When interstitial Si in zinc-blende SiGe [F-43m] (an ordered alloy, charge +1, spin 1/2, about C1 symmetry, nucleus: Ge with 3 Si at 2.37 to 2.44 Å and 1 Ge at 2.49 Å, 3.5 Å from the atom with the most spin) is calculated with HSE06 (remark: this charge is never the stable one; sensitive to the k-mesh; the isotropic part lacks core polarization), the isotropic ⁷³Ge hyperfine constant is -20.9 MHz and the b(⁷³Ge) (hyperfine tensor with A∥ = a + 2b) is -6.37 MHz.
We ran r2SCAN on HSE06 geometries on a pair made of a vacancy and a vacancy in germanium (at the measured lattice, charge -3, spin 1/2, about C1 symmetry, nucleus: Ge with 3 Ge at 2.48 to 2.52 Å, 3.29 Å from the atom with the most spin) (remark: probably depends on the cell's size; sensitive to the k-mesh; the isotropic part lacks core polarization) and found that its isotropic ⁷³Ge hyperfine constant is -83.2 MHz and its b(⁷³Ge) (hyperfine tensor with A∥ = a + 2b) is -4.10 MHz.